First-principles data

Within DFT (PBEsol), the neutral Cr self-interstitial in Cr<sub>3</sub>TaS<sub>8</sub> (R-3m) (24-atom supercell) is found to have a density of states within about 0.4 eV of the Fermi level of 0.450 states/eV per atom, a spin polarisation near the Fermi level of 47.97 %, a net spin moment of the cell of 18.3 μB and a largest spin moment on one atom of 2.588 μB.